First-principles data

gaseous RuO2Br2⁻, doublet, anion of: dibromodioxoruthenium by ωB97X-D3(BJ) => ZPE correction 0.186 eV, harmonic frequency of the softest vibrational mode 25 1/cm, largest harmonic wavenumber 988 1/cm
methylated a-SiO2 (SiOCH model) with 2.8 Si-CH3 and 1.4 OH per nm², reaction O-H* + Ru(dmpd)2 → O-Ru(dmpd)* + Hdmpd (Ru(dmpd)2 = bis(2,4-dimethylpentadienyl)ruthenium) at a full inhibitor layer of acetic acid (bound by AcOH + OH* → C2H3O2* + H2O; 0.7 per nm²), A = 1.45 nm², P = 10 Pa by transition-state theory on optB88-vdW//r2SCAN+rVV10 (remark: not checked against measurements; a higher saddle may lie on the way; from a constrained structure, not a true saddle; one patch of a glass that a learned potential made; the slab may have a lower form; the true top may be higher; with estimated vibrations) => lg(r_net / s⁻¹) per site, competing pathways excluded, T = 150 °C -22.0, lg(r_net / s⁻¹) per site, competing pathways excluded, T = 250 °C -17.9, lg(r_net / s⁻¹) per site, competing pathways excluded, T = 350 °C -15.1
Mo(110)/a-SiO2/Mo(110) MIM structure with 1.8 added oxygen atoms per nm², Mo atom (bonded to 2 O at 2.10 to 2.48 Å and 7 Mo at 2.67 to 3.19 Å; in the electrode's outer plane) in a stack by r²SCAN (remark: one small model of the interface; the stack has a lower, rebuilt form) => Bader charge on Mo in the ground state 0.45 e
zinc-blende AlAs (F-43m) by HSE06 (partly with r2SCAN force constants) + Boltzmann transport (3- and 4-phonon and isotope scattering) (remark: only informally compared with measurements) => phonon thermal conductivity at 300 K with mean free paths limited to 20 nm by boundary scattering 9.55 W/mK, phonon thermal conductivity at 300 K with mean free paths limited to 100 nm by boundary scattering 27.6 W/mK, phonon thermal conductivity at 300 K with mean free paths limited to 1000 nm by boundary scattering 68.2 W/mK
zinc-blende SiGe (F-43m), Sn on Ge's site next to interstitial H, an ordered alloy, charge -1, C3v symmetry by HSE06 at r2SCAN's lattice (remark: the cell may be too small) => H–Si bond length at the defect (64-site supercell, single k-point) 1.598 angstrom
regular O atom near the interface of amorphous Al2O3 on ZnO(11-20), 3.5 Å into the amorphous Al2O3 from interface 2, total charge +1, reaction: O-H → H on another O, sought towards the channel's middle by HISS (remark: one path at one site in one model; the bonds that change differ from those named; not checked against measurements) => ETS − EIS 0.40 eV, reverse energy barrier 1.20 eV, energy of the final state relative to the initial state -0.79 eV
clean Mo(110) surface, reaction [C4H10O3P]* + Ru(tmm)(CO)3 → [C4H10O3P]Ru(tmm)(CO)2* + CO (Ru(tmm)(CO)3 = tricarbonyl(trimethylenemethane)ruthenium) at a full inhibitor layer of butylphosphonic acid (bound by BuPO3H2 → PC4H10O3* + ½ H2; 5.9 per nm²), less one molecule per cell,, A = 1.54 nm², P = 10 Pa by transition-state theory on r2SCAN+rVV10 (remark: not checked against measurements; from a constrained structure, not a true saddle; the final products' energy is unknown; the reference layer relaxed to a lower form; with estimated vibrations) => lg(r_net / s⁻¹) per site, competing pathways excluded, T = 150 °C -59.4, lg(r_net / s⁻¹) per site, competing pathways excluded, T = 250 °C -48.6, lg(r_net / s⁻¹) per site, competing pathways excluded, T = 350 °C -41.2
the bcc Mo(110) / about 10 Å of melt-quenched TaN / bcc Mo(110) junction, the lowest in energy of 3 small samples, listed from the bottom up, close-packed rows parallel by r²SCAN (remark: a learned potential made the glass) => mean Bader charge of the interlayer's N atoms -1.67 e, mean Bader charge of the interlayer's Ta atoms 1.57 e
B-Ta2O5 (C2/c), Ce on Ta's site, in the growth that favours it most, with chemical potentials relative to the elements of -9.16 eV for Ce and -8.07 eV for Ta by r2SCAN with HSE06 band edges (remark: not checked against measurements) => E_form at the VBM (q = +1) 2.35 eV, E_form at the VBM (q = -1) 4.15 eV, E_form at the VBM (q = -2) 8.01 eV, E_form (EF at midgap) 1.78 eV
Br in place of one Ti atom 2.2 Å below the Ti(0001) surface by r2SCAN+rVV10 on rescaled rev-vdW-DF2 geometries (remark: the same calculation in rev-vdW-DF2 missed its lab check on pure metals; magnetic, but relaxed without spin) => energy to replace one titanium atom with bromine, referred to gaseous HBr less half a molecule of H2 and to solid titanium 1.10 eV, ΔE_seg (this site minus the equivalent site at 4.5 Å depth) 0.11 eV
amorphous Ga-Zn oxide (Ga:Zn = 1:1), O atom (bonded to 2 Ga and 2 Zn at 1.87 to 2.10 Å), defect-free, quenched sample 2 by HSE06 on r2SCAN geometries (remark: such values missed their lab check; a learned potential made the glass) => C_Q (e²qQ/h) of ¹⁷O 3.12 MHz
MoS2 monolayer with an Cl adatom density of 8.6 nm⁻², removal of one surface atom as SCl2(g), 1.40 nm² supercell by r2SCAN+rVV10 (remark: not checked against measurements; a rebuilt layer, which a real surface needn't reach; an upper bound; its electronic state is in doubt) => removal energy at the easiest site found, with any ligands taken from the surface 1.98 eV